DFT results

Calculations on an ordered monolayer of the carboxylic acid C13H23F3O2 (R-COOH → RCOO* + ½ H2, R = 12,12,12-trifluorododecyl) on unmodified platinum (111) (molecular coverage 5 nm⁻², 1 per periodic cell) with rev-vdW-DF2 (remark: this kind of calculation missed its lab check) yield a monolayer thickness (from the uncoated surface's top atom to the molecules', not counting H) of 17.3 Å.

With PBEsol ΔSCF on HSE06 geometries, we obtain for a Si atom (bonded to 4 N at 1.69 to 2.03 Å; 2.9 Å from the defect's centre; 5.2 Å into the amorphous Si3N4 from the other interface) at an N vacancy (charge +1; 5.8 Å into the amorphous Si3N4 from the interface) in a stack of SiO2 on Si3N4 (remark: atoms' shifts narrowly missed their lab check; one small model of the interface; atoms move off their sites; a lower structure may be missing; the frozen core made Si's shifts 12% too large in test molecules) a core-level Si 2p binding-energy shift (relative to the mean line inside the amorphous Si3N4 without the defect) of 1.05 eV, an initial-state part of the Si 2p shift (relative to the mean line inside the amorphous Si3N4 without the defect) of 1.19 eV and a final-state (screening) part of the Si 2p shift (relative to the mean line inside the amorphous Si3N4 without the defect) of -0.14 eV.

Calculations on the etch step CH3Cl(g) → CH3 (on 1 Ge) + Cl (on 1 Ge) (CH3Cl breaking its C-Cl bond) on bare Ge(111), with adatoms and rest atoms (2×2) (supercell cross-section 1.66 nm²) with transition-state theory on RPBE//r²SCAN+rVV10 (remark: not checked against measurements) yield a log10 of the rate of crossing the barrier in s⁻¹ (from the gas at 1 Torr, per free site, 25 °C) of -13.1, a log10 of the rate of crossing the barrier in s⁻¹ (from the gas at 1 Torr, per free site, 250 °C) of -6.5 and a log10 of the rate of crossing the barrier in s⁻¹ (from the gas at 1 Torr, per free site, 600 °C) of -2.8.

Calculations on Sb_Zn-doped Zn2SnO4 (P4122) at 6.25% site fraction, 1.5×10²¹ Sb/cm³ (periodic neutral impurity centers of point group 2, first coordination shell of 4 O, pristine r2SCAN lattice vectors, non-SOC calculation) with LAK on r²SCAN geometries (remark: the same calculation in HSE06 missed its lab check) yield a rise of the absorption edge (undoped host with as many electrons in rigid bands) of 1.357 eV, an optical effective mass (undoped host with as many electrons in rigid bands) of 0.466 m_e and a unscreened plasma energy (undoped host with as many electrons in rigid bands) of 2.14 eV.

With rev-vdW-DF2 on r²SCAN+rVV10 geometries, we obtain for the reaction Nb-O + H2S → Nb-SH + H-O of one molecule with one Nb-O bond in amorphous Nb2O5 network (one typical bond, r = 2.01 Å, θ(Nb–O–Nb) = 141°, nearest neighbors of attacked Nb: 5 O, of leaving O: 2 Nb) (remark: the same calculation in r2SCAN+rVV10 missed its lab check on reaction energies; a learned potential made the glass; the search is unsure in glasses with a metal; the attacked bond doesn't fully break) a reaction energy (from the free gas and the empty glass, negative if favourable) of 0.91 eV.

With HSE06, we obtain for a regular Si-Si bond with added 2 H near the interface of SiO2 on relaxed Si0.25Ge0.75(001) (0.7 Å into the Si0.25Ge0.75 from interface 2) (remark: one site in one model; shallow levels aren't counted) a stable charge across the gap of Si0.25Ge0.75 of 0.00 e.

With rev-vdW-DF2 with spin-orbit coupling, we obtain for the In2S3/In2S3 bilayer with α-In2Se3-type layers, octahedral sides outward and stacking sequence AcBbA BcCaB (under 8 GPa of vertical compressive stress, atomic planes lettered upward, capitals mark anions) (remark: not checked against measurements; a layer's own planes slip at some shifts, so it may keep its form only by symmetry) a mean electrostatic potential at the upper layer's atoms minus the lower's of 54.4 mV.

Calculations on La interstitial migration in α-quartz GeO2 [P3_121, no. 152] (path: the lowest for long-range travel along one line, charge +3) with r2SCAN (remark: a rival form or path lies close; depends on the cell's size; not checked against measurements) yield a migration barrier at a hydrostatic volume change of -1.5% of 0.357 eV, a migration barrier at a hydrostatic volume change of +1.5% of 0.372 eV, a migration barrier at -2% biaxial strain in the (001) plane of 0.378 eV, a migration barrier at +2% biaxial strain in the (001) plane of 0.332 eV, a migration barrier at -1% strain under uniaxial stress along [100] in the most favourable orientation of 0.405 eV and a migration barrier at +1% strain under uniaxial stress along [100] in the most favourable orientation of 0.305 eV.